compound & symmetry & case & method & result \\
\hline
Mg2CoSn & P63/mmc & -2% uniaxial strain along [11-20] & GGA-PBEsol & mean density of states in a window of roughly ±0.2 eV centred on E_F 0.549 states/eV per atom; total energy per atom referenced to zero strain 2.554 meV/atom; uniaxial stress (+ tensile, − compressive) -2.328 GPa \\
Ta4W3 & P6/mmm & - & MS1 & mean density of states in a window of roughly ±0.2 eV centred on E_F 0.792 states/eV per atom \\
tetragonal FePt₂Rh & I4̄m2 & under 4 GPa pressure & rev-vdW-DF2 & mean density of states in a window of roughly ±0.2 eV centred on E_F 1.271 states/eV per atom; ⟨v_F⟩ 2.646 10⁵ m/s; spin polarization around the Fermi energy 3.85 %; maximum spin magnetic moment on a single atom 2.947 μ_B \\
orthorhombic Ba₂Ir₂RhAuB₄ & C222 & - & r2SCAN+rVV10 & mean density of states in a window of roughly ±0.2 eV centred on E_F 0.333 states/eV per atom \\
tetragonal Y₂ZrN₃ & I4/mmm & - & GGA-PBEsol & mean density of states in a window of roughly ±0.2 eV centred on E_F 0.185 states/eV per atom \\
tetragonal NbAg₄ & I4/m & fixed NbPd₄ cell & WC & mean density of states in a window of roughly ±0.2 eV centred on E_F 0.992 states/eV per atom \\
tetragonal Hf₄PtPd & P4/mmm & -2.4% axial strain in the [001] direction & DFT-LDA & mean density of states in a window of roughly ±0.2 eV centred on E_F 0.528 states/eV per atom \\
ScAuIn5 & P4/mmm & - & optB88-vdW & mean density of states in a window of roughly ±0.2 eV centred on E_F 0.520 states/eV per atom \\
orthorhombic Ti₃VSi₄ & Pmmm & - & r²SCAN & mean density of states in a window of roughly ±0.2 eV centred on E_F 0.586 states/eV per atom \\
monoclinic Pt₂Cu₃ & C2/m & - & GGA-PBEsol & mean density of states in a window of roughly ±0.2 eV centred on E_F 0.566 states/eV per atom; modulus of rigidity (Hill average) 57.17 GPa; polycrystalline Young's modulus (Hill) 157.4 GPa; directionally averaged bare plasma frequency 4.986 eV; mean ρ_0 × λ over crystal directions 11.06 10⁻¹⁶ Ω m²; ν_H 0.377 \\
tetragonal Ag₂ScSn & P4/mmm & - & rSCAN & mean density of states in a window of roughly ±0.2 eV centred on E_F 0.556 states/eV per atom; ⟨v_F⟩ 5.517 10⁵ m/s \\
Ta2NbTi3C3 & P3m1 & on the lattice of Ta2NbMo3C3 & mBEEF & mean density of states in a window of roughly ±0.2 eV centred on E_F 0.933 states/eV per atom \\